[HSE06] GaAl₄BP₆ (P1), Al-site Pb (site 2 of 4), site fraction 1/8 (remark: doubtful: it includes the strain energy of another functional's geometry): substitutional energy = 2.8 eV